Computed values

rhombohedral CdGaSbTe (space group R3m), shells: Sb 5p Te 5p / PBEsol-1/2 on Sb 5p and Te 5p / direct–fundamental gap difference, PBEsol-1/2 with Sb 5p and Te 5p corrected: 0.00 eV